Calculated properties

Compound & System & Functional & Remark & Arrhenius activation energy Ea with the adsorbed state as initial state, T = 400 °C [eV] & log10 of the forward prefactor in s⁻¹ at 400 °C, with the adsorbed state as the initial state & log10 of the rate constant from the adsorbed state in s⁻¹ at 400 °C & log10(k_rev/s⁻¹) at 400 °C & Base-10 logarithm of the reactive sticking coefficient, 400 °C \\
\hline
non-crystalline SiO2 with 4.1 surface OH groups per square nanometer & reaction O-H* + WF6 → O-WF5* + HF at a full inhibitor layer of bis(dimethylamino)dimethylsilane (bound by SiMe2(NMe2)2 + H* → SiC4H12N* + C2H7N; 2.1 per nm²), in-plane cell area 1.45 nm², pressure of the gas 10 Pa & transition-state theory on r²SCAN+rVV10 & not checked against measurements; one patch of a glass that a learned potential made; the slab has a lower form; with estimated vibrations & 0.97 & 10.5 & 3.3 & 7.5 & -10.0 \\